Calculated properties

1. tetragonal indium tin selenide In2SnSe (I-42d, No. 122): r2SCAN meta-GGA r2SCAN electron-phonon coupling constant λ at a doping of 0.1 holes per atom 1.42, ω_log (r2SCAN, 0.1 holes/atom) 5.1 meV, superconducting critical temperature Tc at a hole doping of 0.1 per atom (anisotropic theory, r2SCAN) 7.0 K, superconducting critical temperature Tc at a hole concentration of 0.1 per atom in r2SCAN 6.8 K